First-principles data

Compound & System & Functional & Ga-O Wiberg bond order (bond to the leaving group) & Intrinsic atomic orbital charge on the central Ga [e] & Intrinsic atomic orbital charge on the leaving O [e] & Ga-O Wiberg bond order (forming bond) \\
\hline
first transition state for Ga–O bond cleavage in GaCl2(H2O)-OGa(OH)2(H2O) (Ga2O3 cluster model) by H3PO4 in water & 3 further explicit waters, etchant at 1 mol/L, a path on which the metal first binds the new group; at this point: Ga-O forms & ωB97M-V/SMD//B3LYP-D4 & 0.51 & 1.05 & -0.81 & 0.17 \\